Simulation summary

Task: estimate the ωB97M-V/SMD//B3LYP-D4 result for the fourth transition state in the aqueous oxidation of the Ge-Si bond of GeH2F-SiH3 (a cluster model of SiGe) by HO2⁻ (3 further explicit waters, etchant at 1 mol/L, multistep oxidation; at this point: Ge-O forms and O-O breaks).
Answer: Ge–Si(leaving group) Wiberg bond index 0.20, intrinsic atomic orbital partial charge on the central germanium atom 0.22 e, IAO charge on the leaving Si 0.93 e and WBI of the forming Ge–O bond 0.06

Q: What does ωB97M-V/SMD//B3LYP-D4 give for the intermediate in the aqueous oxidation of the Ge-Si bond of Ge(OH)-Si at a corner of a ten-atom cage cut from silicon and capped with H, as on a (111) face, with Si elsewhere (a cluster model of SiGe) by peracetic acid (3 further explicit waters, etchant at 1 mol/L, multistep oxidation; at this point: with the bond whole)?
A: The Ge–Si(leaving group) Wiberg bond index is 0.88, the intrinsic atomic orbital partial charge on the central germanium atom is 0.21 e and the IAO charge on the leaving Si is 0.58 e.